First-principles data

According to HSE06 hybrid DFT, orthorhombic Cs₂Ag₂GeTe₄ (space group #72) has a computed electronic band gap of 1.47 eV.
According to r2SCAN+U, orthorhombic ZnCo(SeO₃)₂ (space group #34) has a computed electronic band gap of 3.54 eV.